DFT results

Task: estimate the WC result for Na₂ScSbSe₂S₂ [P2/m, no. 10].
Answer: mixing energy relative to Na₂ScSbSe₄ and Na₂ScSbS₄ in the P2/m structure 14.78 meV atom⁻¹

Task: estimate the PBEsol result for V_Pd× (site 2 of 4) in Pd₃Bi [Pmma, no. 51] (32-atom host supercell, Bi-rich regime).
Answer: E_form 0.17 eV

Task: estimate the OFR2 result for Mn2CoZn [F-43m].
Answer: average DOS within approximately ±0.2 eV of the Fermi level 0.605 states/eV per atom, avg. Fermi velocity vF 1.680 10⁵ m/s, spin polarization near EF 45.40 % and maximum local spin moment 3.254 μ_B

Task: estimate the PBEsol result for V_Rh× in Mg₂NbRh₄In [P4/mmm, no. 123] (32-site supercell).
Answer: average DOS within approximately ±0.4 eV of the Fermi level 0.388 states/eV per atom

Task: estimate the PBEsol result for Zn_Mn in CaMnF₅ [C2/c, no. 15] (sublattice concentration 1/4) (remark: not the ground state).
Answer: net spin magnetic moment per cell 11 μ_B and maximum local spin moment 3.053 μ_B

Q: What does r2SCAN+SOC give for La₃PdAl₃Si₂ [P31m, no. 157]?
A: The average DOS within approximately ±0.4 eV of the Fermi level is 0.461 states/eV per atom.

Q: What does DD-r2SCANH give for CsLaTe₂ [R3̄m, no. 166]?
A: The theoretical largest eigenvalue gap in the neighborhood of the Fermi level is 2.970 eV and the theoretical HOMO-LUMO energy gap ΔEHL is 2.970 eV.

Task: estimate the r2SCAN result for Mo_Mn in MnIr₇ [I4/mmm, no. 139] (sublattice concentration 1/4).
Answer: average DOS within approximately ±0.4 eV of the Fermi level 0.809 states/eV per atom, spin polarization near EF 3.81 %, net spin magnetic moment per cell 3.964 μ_B and maximum local spin moment 3.799 μ_B